DFT results

* CrNiSe₂ (P3̄m1), at 2.5 GPa: HSE03 largest spin moment on one atom 3.186 μB
* K₃ScI₆ (Fm3̄m): LDA calculated smallest direct gap 2.227 eV
* Ca₂TiVO₆ (P4/mmm), at 1.5 GPa: PBEsol change in volume -0.756 %
* PZO (Amm2): r2SCAN+rVV10 calculated smallest direct gap 3.275 eV
* Sb₂Te₂ClI (P3m1): PET-OMAD-S+D3(BJ) (machine-learned potential) elastic constant C44 17.89 GPa, Poisson's ratio (Hill average) 0.304
* RuCo₂NiSi₈ (Pmmm), +3.6% shear deformation between [010] and [100]: PBE density of states within about 0.4 eV of the Fermi level 0.347 states/eV per atom
* GaAl₅N₃P₃ (Cm), (001) in-plane biaxial strain of +0.5%: PBEsol (remark: doubtful) hole mass (harmonic mean over directions) 0.423 m_e
* TaSnSe₂S₂, two-dimensional crystal: r2SCAN (remark: doubtful) work function 5.26 eV